stepped 4H-SiC(0001) surface with bilayer steps, H-terminated except at the reaction site, reaction C2H2(g) → C2H2* (addition to dangling bonds; one C atom bonds to the bare site) at a bare C atom at a step's edge, a neighbouring C bears H, 2.62 nm² cell by r2SCAN+rVV10 -> C-C internuclear distance across the new bond in the optimized product structure 1.53 Å